Computed values

* Ba2ZrTiO6 (#25), (010) biaxial strain, ε∥ = +1%, ε⊥ = 0: GGA-PBE (remark: doubtful) hole effective mass (harmonic mean over directions) 1.394 m_e
* Mg2CdZn3Se6 (#156), under biaxial strain of +0.5% in the (11-20) plane: WC hole effective mass (harmonic mean over directions) 0.404 m_e, total energy per atom referenced to zero strain 0.350 meV per atom, average in-plane stress (tensile positive) 0.407 GPa
* BaCaHfZrO6 (F-43m), on the lattice of SrCaHfZrO6: r²SCAN (remark: doubtful) hole effective mass (harmonic mean over directions) 1.254 m_e
* cadmium pyroborate (#2): GGA-PBE (remark: doubtful) hole effective mass (harmonic mean over directions) 4.103 m_e
* Al3As2Sb (Cm), +1% biaxial strain in the (001) plane: LDA (remark: doubtful) hole effective mass (harmonic mean over directions) 0.226 m_e
* SbTaCl8 (#65), pressurized to 0.5 GPa: optB88-vdW hole effective mass (harmonic mean over directions) 1.117 m_e
* MgCdGa4O8 (#216), +2% axial strain in the [110] direction: AM05 (remark: doubtful) hole effective mass (harmonic mean over directions) 0.989 m_e
* Sn3S4Se2 (#8), (001) biaxial strain, ε∥ = -2.25%, ε⊥ = 0: r2SCAN+D3(BJ) hole effective mass (harmonic mean over directions) 0.632 m_e, total energy per atom referenced to zero strain 13.26 meV per atom, average in-plane stress (tensile positive) -4.067 GPa